Simulation summary

| compound | space group | case | method | remark | result |
|---|---|---|---|---|---|
| La12PdAuIn4 | P-62m, No. 189 | - | r2SCAN+SOC | - | density of states N(E) averaged over approximately EF ± 0.4 eV 1.164 states/eV per atom |
| Hf2TiNi4Si4 | Immm, No. 71 | cobalt at the nickel position, 1 in 12 | optB88-vdW | - | density of states N(E) averaged over approximately EF ± 0.4 eV 0.439 states/eV per atom |
| Cu2GeSSe2 | Cm, No. 8 | antimony at the germanium position, 1 in 5 | DFT (r2SCAN) | - | density of states N(E) averaged over approximately EF ± 0.4 eV 0.293 states/eV per atom |
| Sc3GeN2 | P63/mmc | - | DFT (r2SCAN) | - | density of states N(E) averaged over approximately EF ± 0.4 eV 0.218 states/eV per atom |
| Sc2CrC2 | C2/m | - | DFT (r2SCAN) | - | density of states N(E) averaged over approximately EF ± 0.4 eV 0.565 states/eV per atom |
| Ti6CSb2 | P-62m, No. 189 | boron at the carbon position, 1 in 6 | hybrid DFT (HSE06) | - | density of states N(E) averaged over approximately EF ± 0.4 eV 0.539 states/eV per atom |
| HfZrGa2 | C2 | - | r2SCAN+rVV10 | - | density of states N(E) averaged over approximately EF ± 0.4 eV 0.522 states/eV per atom |
| RuIr3O8 | R-3, No. 148 | neutral vacant oxygen site (next to 2 Ir and 1 Ru), 24-atom cell | hybrid DFT (HSE06) | - | density of states N(E) averaged over approximately EF ± 0.4 eV 0.389 states/eV per atom |
| V4MoAl | P4/mmm | - | r2SCAN-L | doubtful: the average over energy may be far from the value at the Fermi level itself, and can even change the other way | density of states N(E) averaged over approximately EF ± 0.4 eV 0.989 states/eV per atom |
| Hf3Cu4Si4 | C2/m, No. 12 | indium at the silicon position (3-fold site), 1 in 12 | DFT (PBEsol) | - | density of states N(E) averaged over approximately EF ± 0.4 eV 0.384 states/eV per atom |
| LaScPd2 | P4/mmm, No. 123 | neutral lanthanum-on-palladium antisite, 32-atom cell | optPBE-vdW | - | density of states N(E) averaged over approximately EF ± 0.4 eV 0.908 states/eV per atom |
| V4AlC2P | P-6m2 | - | HSE12s | - | density of states N(E) averaged over approximately EF ± 0.4 eV 0.308 states/eV per atom |
| Mg2HgHf3Ti3Ag3 | Cmm2, No. 35 | - | HISS+SOC | - | density of states N(E) averaged over approximately EF ± 0.4 eV 0.315 states/eV per atom; energy relative to the composition-weighted average of MgHfTiAg and HgHfTiAg in their P4mm forms -26.41 meV/atom |
| Hf4SbAs2P | P-6m2, No. 187 | - | OFR2 | - | density of states N(E) averaged over approximately EF ± 0.4 eV 0.305 states/eV per atom |
| Ca2Mg5As3N2 | I4/mmm, No. 139 | neutral vacant magnesium site (site 2 of 2), 24-atom cell | DFT (PBEsol) | - | density of states N(E) averaged over approximately EF ± 0.4 eV 0.641 states/eV per atom |
| TaCrP | P-62m, No. 189 | - | rMS-RPBEl | - | density of states N(E) averaged over approximately EF ± 0.4 eV 0.632 states/eV per atom; largest atomic spin magnetic moment 0.000 μ_B |
| CrB-type NbB | - | phosphorus at the boron position, 1 in 14 | r2SCAN+SOC | - | density of states N(E) averaged over approximately EF ± 0.4 eV 0.275 states/eV per atom |
| Cu2RhSe4 | P2/m, No. 10 | neutral vacant selenium site (next to 2 Cu, 1 Rh and 1 Se), 28-atom cell | DFT (PBEsol) | - | density of states N(E) averaged over approximately EF ± 0.4 eV 0.430 states/eV per atom |
| Sc2RuBi | P4/mmm, No. 123 | zirconium at the scandium position, 1 in 16 | DFT (r2SCAN) | - | density of states N(E) averaged over approximately EF ± 0.4 eV 0.392 states/eV per atom |
| Mg4Ta3TiN8 | R-3m, No. 166 | neutral vacant nitrogen site (next to 3 Mg, 2 Ta and 1 Ti), 32-atom cell | r2SCAN+SOC | - | density of states N(E) averaged over approximately EF ± 0.4 eV 0.275 states/eV per atom |
| LiSr3IrO6 | R-3c, No. 167 | barium at the strontium position, 1 in 12 | DFT (r2SCAN) | doubtful: the cells may differ in a second way, such as a distortion that only some of them made, so their differences needn't come from the stated change | density of states N(E) averaged over approximately EF ± 0.4 eV 0.245 states/eV per atom; spin polarization around the Fermi energy -83.22 % |
| V2CrCo | P4/mmm, No. 123 | - | r2SCAN+rVV10 | doubtful | density of states N(E) averaged over approximately EF ± 0.4 eV 0.762 states/eV per atom; spin polarization around the Fermi energy 60.82 %; largest atomic spin magnetic moment 1.259 μ_B |
| TiFe4Au | F-43m, No. 216 | neutral vacant titanium site, 24-atom cell | DFT (PBEsol) | doubtful | density of states N(E) averaged over approximately EF ± 0.4 eV 0.989 states/eV per atom; spin polarization around the Fermi energy -18.95 %; net spin magnetic moment per cell 29.64 μ_B; largest atomic spin magnetic moment 1.984 μ_B |
| Y2Rh3Cu | R-3m, No. 166 | - | rev-vdW-DF2 | - | density of states N(E) averaged over approximately EF ± 0.4 eV 0.761 states/eV per atom |